{"compound": "bulk crystalline NiO", "space_group": "Fm-3m", "system": "etch reaction NiO(s) + 2 CH3COOH(g) → Ni(CH3COO)2(g) + H2O(g)", "method": "RPBE//r2SCAN+rVV10", "remark": "only r2SCAN+rVV10 has a lab check's verdict; a structure isn't fully relaxed; another spin state is close in energy", "overall reaction energy per atom removed [eV]": -0.01}
{"compound": "amorphous Al2O3 between TiN(001) electrodes with 5.2 more O per nm²", "system": "Al atom (bonded to 4 O at 1.78 to 1.80 Å; 3.2 Å into the amorphous Al2O3 from the electrode's outer plane) in a stack", "method": "PBEsol ΔSCF on r2SCAN geometries", "remark": "atoms' shifts narrowly missed their lab check; one small model of the interface; the stack has a lower, rebuilt form; the shift's zero is unsure by a few tenths of an eV; the frozen core made Al's shifts 12% off in test molecules", "core-level Al 2p binding-energy shift (relative to the mean line 3 to 5.5 Å from the metal in the amorphous Al2O3) [eV]": -0.23, "initial-state part of the Al 2p shift (relative to the mean line 3 to 5.5 Å from the metal in the amorphous Al2O3) [eV]": -0.07, "final-state (screening) part of the Al 2p shift (relative to the mean line 3 to 5.5 Å from the metal in the amorphous Al2O3) [eV]": -0.16}